Simulation summary

When Co4CuGa5(110) [P4/mmm] (film 4.0 angstroms in thickness) is calculated with DFT-HSE06 (remark: doubtful), the spin polarization ratio near the Fermi energy is 8.95 %.
We ran DFT-HSE06 on Sc6IrCo5(010) [Cmmm] (film 19.7 angstroms in thickness) (remark: doubtful) and found that its spin polarization ratio near the Fermi energy is 8.89 %.
We ran DFT-PBEsol on the (001) surface of CoCr2Se4 [C2/m] (5.4 Å film) (remark: doubtful: the cells may differ in a second way, such as a distortion that only some of them made, so their differences needn't come from the stated change) and found that its spin polarization ratio near the Fermi energy is 6.43 % and its maximum local spin moment is 1.092 Bohr magnetons.
When the neutral Co_Zr defect (next to 8 Co and 6 Zr) in Zr3Co2Zn [P4/mmm] (24 atoms per supercell) is calculated with r2SCAN+rVV10, the spin polarization ratio near the Fermi energy is 39.12 % and the maximum local spin moment is 2.147 Bohr magnetons.
When the neutral V_Al defect (11-fold site) in Mn2Al5 [R-3m] (28 atoms per supercell) is calculated with DFT-r2SCAN (remark: doubtful), the spin polarization ratio near the Fermi energy is -45.27 %, the total spin magnetic moment of the cell is 15.55 Bohr magnetons and the maximum local spin moment is 2.614 Bohr magnetons.
We ran DFT-PBEsol on Sc4TiIn5 [P4/mmm] and found that its spin polarization ratio near the Fermi energy is 29.93 %, its G_VRH is 46.85 GPa, its VRH Young's modulus is 117.7 GPa, its elastic stiffness coefficient c11 is 122.9 GPa, its elastic stiffness coefficient c12 is 52.21 GPa and its elastic stiffness coefficient c13 is 62.02 GPa.
We ran vdW-DF-C09 on the neutral Mn_Pd defect in SrPdMnGe2 [I-4m2] (25 atoms per supercell) (remark: doubtful: the run may have ended in a false, metastable or unconverged electronic or spin state) and found that its spin polarization ratio near the Fermi energy is -0.99 % and its total spin magnetic moment of the cell is 20.12 Bohr magnetons.
When MoFe2Pt3(110) [P4/mmm] (film 3.8 angstroms in thickness) is calculated with DFT-HSE06, the spin polarization ratio near the Fermi energy is -31.66 % and the maximum local spin moment is 3.596 Bohr magnetons.
We ran DFT-r2SCAN on a neutral Si-on-Mn antisite (next to 11 Mn and 1 Si) in Mn8Si [I4/mmm] (27-atom cell) (remark: doubtful) and found that its spin polarization ratio near the Fermi energy is -10.13 %.
When D03 Fe3Ga [Fm-3m] is calculated with r2SCAN+rVV10, the spin polarization ratio near the Fermi energy is -55.19 % and the maximum local spin moment is 2.688 Bohr magnetons. When it is measured, the ordered moment is 2.18 μB (for Fe, 298 K, site D).
When Y3IrO7 [C222_1] is calculated with DFT-PBEsol (remark: not the ground state; doubtful), the spin polarization ratio near the Fermi energy is -38.49 %.
When CoCu3(11-20) [P-6m2] (film 7.5 angstroms in thickness) is calculated with DFT-HSE06 (remark: doubtful), the spin polarization ratio near the Fermi energy is -4.86 %.
When the Fe_V defect in Ti5VN3 [Cmmm] (substituted fraction x = 1/4) is calculated with DFT-r2SCAN, the spin polarization ratio near the Fermi energy is -1.37 % and the maximum local spin moment is 2.862 Bohr magnetons.
We ran DFT-PBEsol on MgZn2-type UNi2 and found that its spin polarization ratio near the Fermi energy is 24.19 % and its maximum local spin moment is 1.048 Bohr magnetons.
When Sc4FeCo3(100) [I4/mmm] (film 6.5 angstroms in thickness) is calculated with r2SCAN+rVV10 (remark: doubtful), the spin polarization ratio near the Fermi energy is -28.02 %.
When Ni5Pt3Pd6Al2 [C2] is calculated with HSEsol, the spin polarization ratio near the Fermi energy is -18.27 % and the maximum local spin moment is 1.002 Bohr magnetons.
We ran DFT-PBEsol on VNbO4(010) [Pbcn] (film 11.5 angstroms in thickness) and found that its spin polarization ratio near the Fermi energy is 99.25 % and its maximum local spin moment is 1.375 Bohr magnetons.
When Mn2RhAuSb2 [P-4m2] is calculated with DFT (LDA), the spin polarization ratio near the Fermi energy is 64.14 %, the maximum local spin moment is 3.646 Bohr magnetons, the E_MAE (easy axis > 0) is -0.037 meV atom⁻¹, the uniaxial magnetocrystalline anisotropy constant Ku (positive for easy axis) is -0.300 MJ/m³ and the orbital magnetic moment of the most magnetic element is 0.044 Bohr magnetons.
We ran DFT (LDA) on CrAg8 [I4/mmm] (remark: doubtful) and found that its spin polarization ratio near the Fermi energy is -4.12 %.
When tungsten-site vanadium in RbWCl6 [R-3m] (substituted fraction x = 1/4) is calculated with DFT-r2SCAN, the spin polarization ratio near the Fermi energy is 87.80 %, the total spin magnetic moment of the cell is 3 Bohr magnetons and the maximum local spin moment is 0.979 Bohr magnetons.
We ran DFT-r2SCAN on a thin (010)-oriented layer of IrRhAl4 (~7 Å thick, indexed on the ordered crystal's axes, outermost Al replaced by Co) (remark: doubtful) and found that its spin polarization ratio near the Fermi energy is -21.99 %.
When Fe2CoNi2(10-11) [R-3m] (film 8.5 angstroms in thickness) is calculated with DFT-PBEsol, the spin polarization ratio near the Fermi energy is -62.26 % and the maximum local spin moment is 2.843 Bohr magnetons.
We ran HISS on Fe3Pt2Ni(110) [P4/mmm] (film 3.7 angstroms in thickness) (remark: doubtful) and found that its spin polarization ratio near the Fermi energy is -10.24 %.
When FePt4Ni3(100) [I4/mmm] (film 3.8 angstroms in thickness) is calculated with DFT-PBEsol (remark: doubtful), the spin polarization ratio near the Fermi energy is -51.27 %.
We ran DFT-r2SCAN on Mn2CoSi [I4/mmm] and found that its spin polarization ratio near the Fermi energy is -0.21 % and its maximum local spin moment is 2.933 Bohr magnetons.
We ran DFT-r2SCAN on CoGaGe(100) [P4/nmm] (film 7.8 angstroms in thickness) (remark: doubtful) and found that its spin polarization ratio near the Fermi energy is -12.27 %.
We ran DFT-r2SCAN on the Ti_Sn defect in Ag2InSnTe4 [I-42m] (substituted fraction x = 1/4) and found that its spin polarization ratio near the Fermi energy is 11.76 %.
We ran DFT-r2SCAN on FeCo4Ni(11-20) [P3m1] (film 7.4 angstroms in thickness) (remark: doubtful: the cells may differ in a second way, such as a distortion that only some of them made, so their differences needn't come from the stated change) and found that its spin polarization ratio near the Fermi energy is -65.39 %.
We ran DFT-PBEsol on the Sn_Ga defect (9-fold site) in Gd4PdGa12 [Im-3m] (substituted fraction x = 1/24) (remark: doubtful) and found that its spin polarization ratio near the Fermi energy is -39.50 % and its total spin magnetic moment of the cell is 55.21 Bohr magnetons.
When TaMn2Si [Fm-3m] is calculated with DFT-HSE06, the spin polarization ratio near the Fermi energy is -99.88 %.
When a sheet of MnNiS4 [C2/m] (2 layers) is calculated with DFT (LDA) (remark: doubtful), the spin polarization ratio near the Fermi energy is -11.41 %.
When CePdIn4(110) [Cmcm] (film 4.4 angstroms in thickness) is calculated with DFT-PBEsol (remark: doubtful: differences from other cells or methods may come from unequal k-meshes, smearings or other settings), the spin polarization ratio near the Fermi energy is 70.23 %.